Simulation summary

compound & space group & system & measured & theory & remark & result \\
\hline
Al4As2BiGa8Sb9 & P3m1, trigonal & middle dopant–dopant configuration & - & CAM-B3LYP+SOC & - & calculated largest energy gap near the Fermi level 1.798 eV; calculated HOMO-LUMO gap 1.798 eV \\
Ga4SSe3 & P-6m2, hexagonal & neutral Ga_Se center (site 3 of 3), 48-atom supercell & - & SCAN+rVV10 & doubtful: the moment doesn't fit the electron count, so bands are partly filled on this k-mesh & calculated largest energy gap near the Fermi level 0.543 eV; calculated HOMO-LUMO gap 0.000 eV \\
Ba2MgUO6 & Fm-3m & - & - & GGA-PBEsol & - & calculated largest energy gap near the Fermi level 2.128 eV; calculated HOMO-LUMO gap 2.128 eV \\
CdCu2S4Si & Pmn21, orthorhombic & Bi_Cu center, Bi doping level: 25% & undoped CdCu2S4Si (wurtz-stannite, Pmn21): band gap = 2.45 eV (300 K, indirect) & HSE03 & - & calculated largest energy gap near the Fermi level 0.686 eV; calculated HOMO-LUMO gap 0.686 eV \\
AgC4N3 & Ima2 & Hg substituting for Ag, 1 in 4 & - & HSE06+D3(BJ) & doubtful: a hybrid seldom loses a moment, so this one has probably kept a false state from its start & calculated largest energy gap near the Fermi level 2.516 eV; calculated HOMO-LUMO gap 0.000 eV; total spin moment per cell 0.000 μB; maximum local spin moment 0.000 μB \\
Cd3HgS3Se & Amm2, orthorhombic & As_Se center, 1 in every 4 substituted & - & r²SCAN & - & calculated largest energy gap near the Fermi level 0.432 eV; calculated HOMO-LUMO gap 0.000 eV \\
O7Sn2Zn3 & Cmc21, orthorhombic & neutral v_Sn center, 48-atom supercell & - & HISS & doubtful & calculated largest energy gap near the Fermi level 2.103 eV \\
InGaSSe & R3m & - & - & M05-2X & - & calculated largest energy gap near the Fermi level 3.853 eV; calculated HOMO-LUMO gap 3.853 eV \\
CdS & P63mc, hexagonal & - & CdS (zincblende, F-43m): band gap = 2.4 eV (300 K, direct) & r²SCAN & - & calculated largest energy gap near the Fermi level 1.573 eV; calculated HOMO-LUMO gap 1.573 eV \\
cubic pyrochlore Ca2O7Ta2 & - & Co_Ca center, 1 in every 8 substituted & - & HSE06 & doubtful & calculated largest energy gap near the Fermi level 3.642 eV \\
GeO & Pca21, orthorhombic & - & - & HSE06 & - & calculated largest energy gap near the Fermi level 2.711 eV; calculated HOMO-LUMO gap 2.711 eV \\
CaCl6RbV & P312, trigonal & - & - & PBEsol+SOC & doubtful & calculated largest energy gap near the Fermi level 1.930 eV \\